DFT results

When trigonal Mo3AlSi2ON8H3(11-20) (P3m1) is calculated with r2SCAN+D4, the ionisation energy is 4.04 eV.
We ran r2SCAN+rVV10 on monoclinic AlGaBe2SbAsTe2 (P21) and found that its heat of formation is -0.38 eV atom⁻¹.
We ran r2SCANh on Hf11TiN16 (P-4) and found that its bandgap calculated with spin–orbit coupling (SOC) is 1.65 eV, its ρ is 12.45 g/cm^3 and its E_compound − E_competing phases is 109 meV/atom.
When orthorhombic V2CdO5 (Cmcm) is calculated with DFT (r2SCAN), the volume per atom is 14.1 Å^3/atom.
When the (011) surface of La3CSb (Pnma) is calculated with DFT (r2SCAN), the work function φ is 2.11 eV.
When rhombohedral TaSrN2 (R-3m) is calculated with DFT (r2SCAN), the net magnetization is 0.00 Bohr magnetons per atom.
We ran hybrid DFT (HSE06) on Mg6SnO8 (P4332) and found that its heat of formation is -2.53 eV atom⁻¹.
We ran r2SCAN, against HSE06's band edges on Se on Br's site in KCa4P2Br3 (R-3m) and found that its acceptor ionization energy is 0.45 eV and its deepest defect level measured from the nearest band edge is 0.45 eV.
We ran r2SCAN+rVV10 on orthorhombic Sc2AuAgO4 (Pbcm) and found that its ρ is 6.98 g/cm^3, its E_compound − E_competing phases is 10 meV/atom and its cohesion energy is 5.86 eV atom⁻¹.
When rhombohedral YGd3O6 (R-3) is calculated with DFT (r2SCAN), the ρ is 7.00 g/cm^3, the E_compound − E_competing phases is 15 meV/atom and the cohesion energy is 7.07 eV atom⁻¹.
We ran DFT (r2SCAN) on Na2Lu4Si8PN17 (Cm) and found that its modulus of elasticity in shear is 105 GPa and its modulus of elasticity is 267 GPa.
When Sm9Si2As8 (R-3m) is calculated with DFT (r2SCAN), the ρ is 6.96 g/cm^3, the E_compound − E_competing phases is 9 meV/atom and the D(EF) is 0.14 per eV per atom.